Calculated properties

## bixbyite lutetium oxide
PET-MAD-S 1.6 (machine-learned potential) results
minimum optical phonon frequency ω_min at the Γ point (imaginary modes negative): 76.58 cm^-1

## Be2HgSeTe2 [I-4m2]
PET-OMAD-S (machine-learned potential) results
remark: without LO-TO splitting
top zone-centre optical mode: 502 cm^-1

## FeCo2 [P-6m2], at 4 GPa
GGA-PBEsol results
remark: doubtful: a reported test of magnetic order or of stability may not show what is said of it
maximum local spin moment: 1.573 μB

## InGa2AlSb4 [R3m], +3% biaxial strain in the (0001) plane
r²SCAN results
mean atomic volume: 32 Å^3/atom

## NbO6Pb2Ti [P4/mmm], on the lattice of Pb2TiVO6
WC results
computed E_gap: 0.0 eV

## MgZn3Te4 [P3m1]
r2SCAN+D3(BJ) results
remark: doubtful: it includes the strain energy of another functional's geometry
enthalpy of formation: -0.6 eV/atom

## MgZnO2 [R-3m], -2% biaxial strain in the (0001) plane
rigid-ion Morse (force field) results
mean atomic volume: 9 Å^3/atom

## ThIn4C4 [I4/m]
r²SCAN results
elastic Debye temperature θ_D: 323.7 K